We ran rSCAN on MoReO6 (#129) (remark: doubtful: it includes the strain energy of another functional's geometry) and found that its energy difference ΔE with respect to the P4212 ordered configuration is -11.09 meV atom⁻¹.